[GGA-PBEsol] monoclinic SnPI (space group Cm, monoclinic): calculated band-gap energy = 0.4 eV
[GGA-PBE] InBPSb (space group Pmm2): atomic volume = 22 Å³/atom